First-principles data

Q: What does DFT-r2SCAN give for RuW₃Ta₆ [No. 11]?
A: The computed band-gap energy (incl. SOC) is 0.00 eV.

Task: estimate the DFT-r2SCAN result for Ni₂VB₄ [No. 71].
Answer: mean Bader effective charge QB of V 1.35 e, mean Bader effective charge QB of Ni 0.25 e and mean Bader effective charge QB of B -0.46 e